First-principles data

We ran the study of adsorption in HSE06 (starting from r²SCAN+rVV10's structures) on the (01-13) face of BiInTe (P-3m1) and found that its adsorption energy of O by HSE06 is 0.85 eV, its adsorption energy of S by HSE06 is 0.04 eV and its adsorption energy of O less that of S by HSE06 is 0.815 eV.
When Fe3CoAl4 (I4/mmm) is calculated with r2SCAN meta-GGA (remark: the magnetic order is undecided), the largest atomic moment is 2.22 μB, the magnetisation is 0.39 T and the size of the spin polarisation at Fermi level is 70 %.
We ran r²SCAN+rVV10 on the (011) face of BaIn2Se4 (Fddd) and found that its surface energy is 0.45 J/m2.
We ran r2SCAN meta-GGA on Cu2Al2Te3Se (C2) and found that its bulk modulus is 59 GPa.